Calculated properties

Within DFT-PBE, ordered AlP0.5As0.5 (space group P3m1) is found to have a ρ_calc of 2.996 g/cm³, an average nearest-neighbor distance of 2.412 angstrom, a unit-cell parameter a of 3.964 angstrom, a lattice constant c of 6.512 angstrom and a ⟨d⟩ from the Al site to its 4 NNs of 2.433 angstrom.
rock-salt calcium sulfide (+1.5% biaxial strain parallel to (001)) was studied in DFT-PBE, where its ρ_calc equals 2.516 g/cm³, its average nearest-neighbor distance equals 2.838 angstrom, its minimum distance from Ca to its nearest neighbors equals 2.838 angstrom, its longest Ca bond length in the first coordination shell equals 2.896 angstrom and its strain component in the direction normal to (001) equals -0.557 %. In experiments on unstrained CaS (Fm-3m), the density is 2.61 g/cm³.